| crystal | space group | case | method | remark | energy of the highest transition state relative to the substitutional impurity [eV] |
|---|---|---|---|---|---|
| Ti | P63/mmc | diffusion of interstitial Ag | r²SCAN | this method missed its lab check | 3.07 |
| Ta | Im-3m | diffusion of interstitial Ru | r²SCAN | this method missed its lab check; a lower path may be missing | 4.53 |